KTlBr2 [Amm2] by r²SCAN+rVV10 => density 5.12 g/cc, energy relative to competing phases 22 meV atom⁻¹, E_coh 3.00 eV per atom
Y2Ru2BeB3 [P21] by r2SCAN => ΔHf -0.56 eV per atom
Na2CaHg3Bi3 [P63/mcm] by r2SCAN => ΔHf -0.31 eV per atom
Mg2Ni2H [P4/mmm] by r2SCAN => magnetization M 0.00 μB/atom
CsRbTc2Br6 [Fm-3m] by r2SCAN => largest local moment 3.67 Bohr magnetons, μ0M 0.00 T, FM stabilisation energy against the most favourable competing order -310 meV per magnetic atom
Te5O4F22 [I4/mmm] by r2SCAN => density 2.84 g/cc, energy relative to competing phases 18 meV atom⁻¹, E_coh 3.31 eV per atom
Sc3Te [Pm-3n] by PBE => density 4.70 g/cc, E_coh 4.12 eV per atom, DOS at EF 1.11 per eV per atom
LiScTi2O6 [Pmc21] by r2SCAN => energy relative to competing phases -7 meV atom⁻¹
4H-BaMnO3 [P63/mmc] by r2SCAN => density 6.31 g/cc, energy relative to competing phases 14 meV atom⁻¹, E_coh 5.36 eV per atom [lab value: BaMnO3 (β, hexagonal, P63/mmc): density = 6.07 g/cm³ (pycnometry)]
Cs6AuSbTe [P-6] by an optimally tuned hybrid with spin-orbit coupling => calculated electronic band gap 1.19 eV
Li3Cr3SiO8 [P2/m] by r²SCAN+U => largest local moment 2.41 Bohr magnetons, μ0M 0.00 T, FM stabilisation energy against the most favourable competing order -70 meV per magnetic atom
Ba2NiCoO5 [I41md] by r2SCAN => largest local moment 1.84 Bohr magnetons, μ0M 0.00 T, FM stabilisation energy against the most favourable competing order -1 meV per magnetic atom
Li2ZnGeS4 [Pc] by HSE06 => calculated smallest direct gap 4.02 eV [lab value: band gap = 3.49 eV (β, monoclinic)]
CsBiF6 [Fm-3m] by r²SCAN+rVV10 => ΔHf -2.38 eV per atom
Cu3VO4 [I-42m] by r²SCAN+rVV10 => density 5.59 g/cc, energy relative to competing phases 64 meV atom⁻¹, E_coh 4.95 eV per atom
La2Pt9B6 [P6/mmm] by PBE => density 13.09 g/cc, energy relative to competing phases 170 meV atom⁻¹, E_coh 6.08 eV per atom, DOS at EF 0.38 per eV per atom
SrGe2 [P63/mmc] by r2SCAN => magnetization M 0.00 μB/atom
Be2P2O7 [C2/m] by r²SCAN+rVV10 => density 2.31 g/cc, E_coh 5.81 eV per atom
NpIr2Ge2 [P4/nmm] by r2SCAN => DOS at EF 0.53 per eV per atom
Li3CaCd6 [P6/mmm], no spin by r2SCAN => mean atomic volume 21.9 Å^3/atom
Cs5FeO4 [Cmc21] by r²SCAN+rVV10 => ΔHf -1.47 eV per atom
YRe3B4 [P63/m] by PBE => mean atomic volume 11.3 Å^3/atom
Li3FeN2 [Ibam] by r²SCAN+rVV10 => mean atomic volume 9.1 Å^3/atom
La2SiCl2 [P-3m1] by HSE06 => calculated electronic band gap 0.66 eV